## Ti2MoC2 (space group C2/m)
r²SCAN results
spread of SC gap Δ(k) over the FS, r2SCAN: 57 %
r2SCAN superconducting coherence length in the clean limit: 144 nm
r2SCAN London penetration depth λL in the clean limit: 70 nm
r2SCAN-calculated λ × mean-squared phonon energy: 794 meV²
logarithmic moment ω_log of the Eliashberg spectral function at the r2SCAN level: 26.2 meV

## TlYS2 (space group R-3m), carriers: both
a model fitted to full electron-phonon transport (PBEsol, on bands fitted to HSE06's, with spin-orbit coupling) results
n-type PF_max (averaged over directions, model fitted to full electron-phonon matrix elements): 5.7 μW/(cm K²)

## KHf2Pt2BiSb2 (space group P3m1)
HSE results
computed smallest direct gap: 0.45 eV

## LiGeB6 (space group Cmce)
r2SCAN+rVV10 results
volume: 9.0 Å³ per atom